DFT results

Formula & Symmetry & System & Functional & Remark & Result \\
\hline
Nb5SrO8 & P4/m & - & HSE06 & - & density of states within about 0.4 eV of the Fermi energy 0.123 states/eV per atom \\
CrLi2O2F & P-3m1 & - & PBEsol+SOC & not the ground state & maximum site-projected spin moment 2.802 μB; largest magnitude of the atomic orbital moment μ_L 0.030 μB \\
Nb4TiC4 & I4/m & Si-on-C substitution (Si_{C}), 1-in-16 replacement & PBEsol & - & density of states within about 0.4 eV of the Fermi energy 0.443 states/eV per atom \\
Ni2YbSi2 & I4/mmm & Ag-on-Ni substitution (Ag_{Ni}), 1-in-10 replacement & r²SCAN+SOC & - & density of states within about 0.4 eV of the Fermi energy 2.277 states/eV per atom \\
RhNiCu2Al4 & C2 & Fe substituting for Ni, 1 in 4 & HSE06 & - & substitutional energy 1.12 eV \\
TiSc4N5 (110) surface & I4/mmm & 6.6 Å slab & PBEsol & - & calculated bandgap 0.00 eV \\
HfSiC2 & P-4m2 & neutral interstitial Li (Li_{i}), supercell size: 32 atoms, reference: pure elements & PBEsol & doubtful & defect formation enthalpy ΔH_f -0.25 eV \\
Cd2HgO3 & R-3m & (11-20) surface, 5.1 Å film & PBEsol & - & γ_surf 0.71 J/m² \\